{"formula": "wet-etch step in which aqueous H2O2 breaks the Al-O bond of the Al2O3 cluster model AlF2(H2O)-OAl(OH)2(H2O) while keeping its own O-O bond", "case": "1 M etchant, 3 more waters treated explicitly, bond from the metal to the incoming group forms first", "xc": "ωB97M-V/SMD//B3LYP-D4", "remark": "this method missed its lab check; includes the metal's uptake of water; the metal may hold too few waters; forms with a further bridge, which can be much lower, were left out", "E_elec(PC) rel. to isolated reactants [kJ/mol]": -75.8}